First-principles data

We ran r²SCAN on Mo2Ta3C4 (space group #164) and found that its total magnetic moment per atom is 0.00 μ_B/atom.
We ran r2SCAN+rVV10 on Si2CO2 (space group #62) and found that its total magnetic moment per atom is 0.00 μ_B/atom.
When VBaO3 (space group #139) is calculated with r2SCANh, the total magnetic moment per atom is 0.20 μ_B/atom.
When Ni2Zn2O5 (space group #12) is calculated with r2SCAN+U (remark: the magnetic order is undecided), the total magnetic moment per atom is 0.22 μ_B/atom.